First-principles data

Task: estimate the r2SCAN+rVV10 result for CrTa2 (0 0 1) [I4/mmm, No. 139] (4.8 Å thick layer).
Answer: density of states within about 0.2 eV of the Fermi level 0.737 states/eV per atom

Q: What does DFT (r2SCAN) give for Nb3AsP2 (0 1 0) [Fdd2, No. 43] (14.3 Å thick layer)?
A: The electron affinity is 3.91 eV.

Task: estimate the hybrid DFT (HSE06) result for the (110) surface of GdP [Fm-3m] (10.0 Å film) (remark: doubtful).
Answer: spin polarisation near the Fermi level 42.79 %

Q: What does DFT-PBEsol give for AlCu7Y2 [P-4m2, No. 115]?
A: The density of states within about 0.4 eV of the Fermi level is 0.521 states/eV per atom.

Task: estimate the r2SCAN+rVV10 result for Cu_{Si} in Ni2La2GeSi [P4mm, No. 99] (site fraction 1/4).
Answer: density of states within about 0.4 eV of the Fermi level 0.715 states/eV per atom

Task: estimate the SCAN result for BeNaP (11-20) [P-6m2, No. 187] (20.1 Å thick layer).
Answer: computed smallest direct gap 1.262 eV

Task: estimate the DFT (r2SCAN) result for CuCo2Sn2 [Pmma].
Answer: density of states within about 0.4 eV of the Fermi level 0.532 states/eV per atom, spin polarisation near the Fermi level -16.42 % and largest spin moment on one atom 1.039 μB

Task: estimate the DFT (r2SCAN) result for Vac_{As}^{0} in Co5CrAs [P4/mmm, No. 123] (supercell size: 28 atoms).
Answer: mean outward shift of the defect site's first shell of neighbours -0.256 Å and largest shift of a host atom 0.259 Å

Task: estimate the hybrid DFT (HSE06) result for Ba2SiS4 [P2_1/m, No. 11].
Answer: formation energy -1.80 eV per atom

Q: What does DFT (LDA) give for Sr8SnPbO12 [R-3]?
A: The volume is 15.0 Å³ per atom.

Q: What does HLE17 give for Ga2InAs2Sb (1 0 0) [Imm2, No. 44] (4.2 Å thick layer)?
A: The electron affinity is 4.56 eV.

Q: What does HISS give for LaBaNO (0 1 0) [Pca2_1, No. 29] (8.6 Å thick layer)?
A: The computed band gap is 1.49 eV.

Q: What does MACE-MPA-0 (machine-learned potential) give for W2Ni5Fe [I4/mmm, No. 139]?
A: The formation energy is 0.05 eV per atom.

Task: estimate the hybrid DFT (HSE06) result for NaRb2As [P6_3/mmc, No. 194].
Answer: formation energy -0.37 eV per atom

Q: What does DFT (r2SCAN) give for Va_{V}^{0} (6-fold site) in TaVC2 [P3, No. 143] (36-atom supercell, referenced to the pure elements)?
A: The formation energy is 5.60 eV.

Task: estimate the r2SCAN+D3(BJ) result for Sn2NbSe5S [Cm, No. 8].
Answer: computed band gap 0.00 eV

Task: estimate the optB88-vdW result for As substituting for Ge (9-fold site) in WCoGe [P31m] (1 in 9).
Answer: density of states within about 0.4 eV of the Fermi level 1.040 states/eV per atom, spin polarisation near the Fermi level -11.08 %, net spin moment of the cell 6.061 μB and largest spin moment on one atom 0.545 μB

Task: estimate the hybrid DFT (HSE06) result for PbSr4S5 (1 1 0) [I4/m, No. 87] (13.3 Å thick layer).
Answer: mean distance to the nearest neighbour 2.880 Å, distance between the film's outermost nuclei 12.12 Å and shortest distance between two atoms 2.810 Å

Q: What does PET-OMat-S (machine-learned potential) give for the (001) surface of PuSi [Pnma] (5.6 Å film)?
A: The surface energy is 1.24 J/m².

Task: estimate the MACE-MPA-0 (machine-learned potential) result for InCd3Ir2Sr4 [Cm, No. 8].
Answer: bulk modulus 35 GPa

Task: estimate the hybrid DFT (HSE06) result for Ag3NaFr4S4 [C2/m, No. 12] (remark: doubtful: it includes the strain energy of another functional's geometry).
Answer: formation energy -0.76 eV per atom

Q: What does DFT (r2SCAN) give for Li substituting for Mg in Mg2LaPt [Cmcm] (1 in 12)?
A: The density of states within about 0.4 eV of the Fermi level is 0.546 states/eV per atom.

Q: What does DFT (r2SCAN) give for Cd_{In} in InCu4Au [F-43m, No. 216] (site fraction 1/4)?
A: The lattice constant a is 6.957 Å, the mean distance from the doped site to its 16 nearest neighbours is 2.912 Å and the change in volume per atom is -0.187 %.

Task: estimate the r2SCAN+SOC result for Sr3NBi (11-20) [P6_3/mmc, No. 194] (7.2 Å thick layer) (remark: doubtful: it includes the strain energy of another functional's geometry).
Answer: surface energy 0.67 J/m²